Computed values

crystal & space group & case & functional & remark & result \\
\hline
beta-Si3N4 & - & P–B defect pair (PSi–BSi), charge +1, spin 1/2, about C1 symmetry, nucleus: N with 3 Si at 1.74 Å, 2.83 Å from the atom with the most spin & DD-PBE0 on HSE06 geometries & - & a_iso(¹⁴N) 5.73 MHz; ¹⁴N anisotropic hyperfine constant b (A∥ = a + 2b) 4.93 MHz; ¹⁴N NQCC -1.48 MHz; site spin magnetisation (Voronoi-cell integration) 0.085 electrons \\
wurtzite AlN & P63mc & vacancy–O defect pair (VAl–ON), charge -1, spin 1/2, about C1 symmetry, nucleus: N with 3 Al at 1.80 Å, 3.45 Å from the atom with the most spin & DD-PBE0 on HSE06 geometries & - & a_iso(¹⁴N) 3.78 MHz; ¹⁴N anisotropic hyperfine constant b (A∥ = a + 2b) 2.62 MHz; ¹⁴N NQCC -0.34 MHz; site spin magnetisation (Voronoi-cell integration) 0.049 electrons \\
sinoite (Si2N2O) & - & vacancy–Al defect pair (VO–AlSi), charge 0, spin 1/2, about C1 symmetry, nucleus: N with 2 Si at 1.69 to 1.70 Å and 1 Al at 1.80 Å, 3.88 Å from the atom with the most spin & r2SCAN on HSE06 geometries & this charge is never the stable one; in a test radical the isotropic part was over 25% off the all-electron value & a_iso(¹⁴N) 10.1 MHz; ¹⁴N anisotropic hyperfine constant b (A∥ = a + 2b) 1.55 MHz \\
quartz (SiO2) & P3221 & N dopant on an O site (NO), charge +1, spin 1, about C1 symmetry, nucleus: N with 2 Si at 1.80 to 1.81 Å, part of the defect and with the most spin & DD-PBE0 on HSE06 geometries & HSE06, which gave the structure, may spread the hole too far & a_iso(¹⁴N) 32.6 MHz; ¹⁴N anisotropic hyperfine constant b (A∥ = a + 2b) -22.5 MHz; ¹⁴N NQCC -4.76 MHz; site spin magnetisation (Voronoi-cell integration) 1.825 electrons \\
wurtzite GaN & P63mc & Mn on Ga's site, charge -1, spin 5/2, about C3v symmetry, nucleus: N with 3 Ga at 1.90 to 1.91 Å and 1 Mn at 2.08 Å, 2.08 Å from the atom with the most spin & PBEsol on HSE06 geometries & - & a_iso(¹⁴N) 1.22 MHz; ¹⁴N anisotropic hyperfine constant b (A∥ = a + 2b) 0.37 MHz; ¹⁴N NQCC -1.35 MHz; site spin magnetisation (Voronoi-cell integration) 0.091 electrons \\
4H-SiC & P63mc & As on Si's site next to interstitial N, 4H polytype, charge +1, spin 1/2, on the quasi-cubic site of Si, about C1 symmetry, nucleus: N with 1 C at 1.35 Å and 2 Si at 1.70 to 1.72 Å, part of the defect, 1.35 Å from the atom with the most spin & PBEsol on HSE06 geometries & - & a_iso(¹⁴N) -2.27 MHz; ¹⁴N anisotropic hyperfine constant b (A∥ = a + 2b) 5.01 MHz; ¹⁴N NQCC -3.13 MHz; site spin magnetisation (Voronoi-cell integration) 0.085 electrons \\
α-Al2O3 & - & N dopant on an O site (NO), charge 0, spin 1/2, about C2 symmetry, nucleus: N with 4 Al at 1.89 to 2.02 Å, part of the defect and with the most spin & DD-PBE0 on HSE06 geometries & - & a_iso(¹⁴N) 20.1 MHz; ¹⁴N anisotropic hyperfine constant b (A∥ = a + 2b) 38.7 MHz; ¹⁴N NQCC 6.28 MHz; site spin magnetisation (Voronoi-cell integration) 0.830 electrons \\
BN & F-43m & vacancy–vacancy defect pair (VN–VB), charge +1, spin 1/2, about Cs symmetry, nucleus: N with 4 B at 1.56 to 1.58 Å, 2.44 Å from the atom with the most spin, mean of 2 alike & PBEsol on HSE06 geometries & - & a_iso(¹⁴N) 5.43 MHz; ¹⁴N anisotropic hyperfine constant b (A∥ = a + 2b) 2.21 MHz; ¹⁴N NQCC 0.17 MHz; site spin magnetisation (Voronoi-cell integration) 0.035 electrons \\